crystal; space group; functional; result
cubic ScZrZn₂ intermetallic; No. 225; PBE; "shear modulus of elasticity 42 GPa; Young modulus 110 GPa"
hexagonal Th₇Os₃ intermetallic; No. 186; r²SCAN; heat of formation -0.35 eV per atom
NaCaVF5; C2/m; r2SCAN+U; heat of formation -3.44 eV per atom
zircon-type ScPO4; I41/amd; diffusion Monte Carlo on cohesion (with LDA's fixed nodes); diffusion Monte Carlo cohesive energy 6.33 eV per atom